DFT results

* GaCsS2-mC16: Boltzmann equation in r2SCAN share of the lattice thermal conductivity that is tunnelling between modes in r2SCAN at 300 K 6.49 %, ratio of the best direction's lattice thermal conductivity to the worst's at 300 K by the Boltzmann equation in r2SCAN 7.68, lattice thermal conductivity in its worst direction at 300 K by the Boltzmann equation in r2SCAN 0.46 W/(m K), mean width of the phonons, as a share of their frequency, in r2SCAN at 300 K 4.7 %, mean lattice thermal conductivity at 300 K by the Boltzmann equation in r2SCAN 1.49 W/(m K)
* Cd6GeO8 in Fm-3m, temperature: 300, mass of: Ge, mass: 195.1: Boltzmann equation in r2SCAN, with Ge's mass set to 195.1 mean lattice thermal conductivity at 300 K by the Boltzmann equation in r2SCAN, with one element's mass changed 4.64 W/(m K), lattice thermal conductivity in its best direction at 300 K by the Boltzmann equation in r2SCAN, with one element's mass changed 4.64 W/(m K), lattice thermal conductivity in its worst direction at 300 K by the Boltzmann equation in r2SCAN, with one element's mass changed 4.64 W/(m K), ratio of the best direction's lattice thermal conductivity to the worst's at 300 K by the Boltzmann equation in r2SCAN, with one element's mass changed 1.00, mean lattice thermal conductivity with one isotope of each element at 300 K by the Boltzmann equation in r2SCAN, with one element's mass changed 4.69 W/(m K), mean width of the phonons, as a share of their frequency, at 300 K by the Boltzmann equation in r2SCAN, with one element's mass changed 3.90 %